Calculated properties

compound & symmetry & system & theory & remark & result \\
\hline
ScZnInO$_4$ & R3m, rhombohedral & Au substituting for Zn ($\mathrm{Au_{Zn}}$), on 1 of 4 sublattice sites & DFT (PBEsol) & - & net spin magnetization integrated over the cell 1 μ_B; largest atomic spin magnetic moment 0.301 μ_B \\
GaAl$_3$N$_4$ & Pmc2$_1$, orthorhombic & Zn substituting for Al ($\mathrm{Zn_{Al}}$) (site 1 of 3), on 1 of 12 sublattice sites & DFT (PBE) & doubtful: the moment doesn't fit the electron count, so bands are partly filled on this k-mesh & net spin magnetization integrated over the cell 0.568 μ_B; largest atomic spin magnetic moment 0.126 μ_B \\
SiGe$_5$N$_8$ & I-4, tetragonal & neutral missing Ge atom ($\mathrm{v_{Ge}}$) (site 2 of 2), supercell of 28 atoms & MS2 & - & net spin magnetization integrated over the cell 4.001 μ_B; largest atomic spin magnetic moment 0.543 μ_B \\
CsBa$_2$PI$_2$ & P-6m2, hexagonal & Te substituting for I ($\mathrm{Te_{I}}$), on 1 of 8 sublattice sites & PBE+D3 & doubtful & net spin magnetization integrated over the cell 0.013 μ_B; largest atomic spin magnetic moment 0.005 μ_B \\
cesium manganese iodide (CsMnI$_3$) & P6$_3$/mmc, hexagonal & K substituting for Cs ($\mathrm{K_{Cs}}$), on 1 of 6 sublattice sites & DFT (r2SCAN) & - & net spin magnetization integrated over the cell 0.000 μ_B; largest atomic spin magnetic moment 4.459 μ_B \\
MgZnF$_4$ & P-42$_1$m, tetragonal & Sb substituting for Zn ($\mathrm{Sb_{Zn}}$), on 1 of 4 sublattice sites & DFT (PBE) & - & net spin magnetization integrated over the cell 1 μ_B; largest atomic spin magnetic moment 0.340 μ_B \\
tetragonal BaTiO3 & P4mm & neutral O vacancy (next to 1 Ti), 30-atom cell & DFT (PBEsol) & doubtful: the moment doesn't fit the electron count, so bands are partly filled on this k-mesh & net spin magnetization integrated over the cell 1.186 μ_B; largest atomic spin magnetic moment 0.113 μ_B \\
PbSn4Te5 & I4/mmm & Sb substituting for Sn (site 2 of 2), 12.5% Sb & DFT (LDA) & doubtful & net spin magnetization integrated over the cell 0.259 μ_B; largest atomic spin magnetic moment 0.173 μ_B \\
alpha-sodium molybdate & - & neutral missing Na atom ($\mathrm{v_{Na}}$), supercell of 28 atoms & DFT (PBEsol) & - & net spin magnetization integrated over the cell 1 μ_B; largest atomic spin magnetic moment 0.089 μ_B \\
HfZr$_3$O$_8$ & Amm2, orthorhombic & N substituting for O ($\mathrm{N_{O}}$) (site 2 of 6), N doping level: 12.5% & DFT (PBE) & - & net spin magnetization integrated over the cell 1 μ_B; largest atomic spin magnetic moment 0.265 μ_B \\
CdZn3O4 & R3m & N substituting for O (site 4 of 4), 25% N & LDA (VWN) & doubtful & net spin magnetization integrated over the cell 0.128 μ_B; largest atomic spin magnetic moment 0.051 μ_B \\
graphite (C) & P63/mmc & P substituting for C (site 1 of 2), 1 in 36 & rev-vdW-DF2 & doubtful: the moment doesn't fit the electron count, so bands are partly filled on this k-mesh & net spin magnetization integrated over the cell 0.679 μ_B; largest atomic spin magnetic moment 0.073 μ_B \\
pyrite-type CdS2 & Pa-3 & Cl substituting for S, 12.5% Cl & DFT (r2SCAN) & doubtful: the moment doesn't fit the electron count, so bands are partly filled on this k-mesh & net spin magnetization integrated over the cell 0.826 μ_B; largest atomic spin magnetic moment 0.324 μ_B \\
tungsten trioxide (WO$_3$) & Pmmn, orthorhombic & Ta substituting for W ($\mathrm{Ta_{W}}$), -1% (100) epitaxial strain, dopant fraction 1/8 & DFT (r2SCAN) & doubtful & net spin magnetization integrated over the cell 0.942 μ_B \\
Sn$_2$PtS$_6$ & P-3m1, trigonal & N substituting for S ($\mathrm{N_{S}}$) (site 1 of 3), on 1 of 24 sublattice sites & DFT (PBE) & doubtful & net spin magnetization integrated over the cell 1.001 μ_B \\
CaCu5-type lanthanum pentanickel & - & neutral missing La atom ($\mathrm{v_{La}}$), supercell of 36 atoms & DFT (PBEsol) & doubtful & net spin magnetization integrated over the cell 9.975 μ_B \\